Simulation summary

K₂Li₂SeTe in P4mm, antimony substitutional on tellurium (Sb_Te), 1 in every 4 substituted by DFT (r2SCAN) => theoretical widest gap near the Fermi level 2.066 eV, theoretical gap between filled and empty levels 0.000 eV
Li2CdSiS4 in I-4, In substituting for Si, 1 in 4 by DFT-PBEsol => theoretical widest gap near the Fermi level 2.929 eV, theoretical gap between filled and empty levels 0.000 eV [experimental value: undoped Li2CdSiS4 (orthorhombic, Pmn21): band gap = 3.76 eV]